Computed values

- O at an interstitial site in amorphous In-Ga oxide (In:Ga = 2:1 at. ratio), charge -2, as an oxide ion, with O bonded to Ga at 1.90 Å, In at 2.16 Å, In at 2.18 Å, In at 2.47 Å: r2SCAN (remark: a learned potential made the glass) highest harmonic LVM wavenumber of the defect in a rigid host 580 cm-1, Bader charge of that O -1.32 e
- F on O's site in amorphous InGaZnO4 (cooled at 3 K/ps), charge +1, as a fluoride ion, with F bonded to Zn at 2.07 Å, In at 2.16 Å: r2SCAN (remark: a learned potential made the glass) highest harmonic LVM wavenumber of the defect in a rigid host 328 cm-1, Bader charge of that F -0.79 e